compound & system & theory & remark & net spin on the atom (in its Voronoi cell) [electrons] \\
\hline
GaP (gallium phosphide) & $\mathrm{V_{Ga}}$–$\mathrm{Si_{Ga}}$, charge +1, spin 3/2, about Cs symmetry, nucleus: Si with 4 P at 2.26 to 2.29 Å, part of the defect, 5.97 Å from the atom with the most spin & DD-PBE0 on HSE06 geometries & the ground state is unsure & 0.018 \\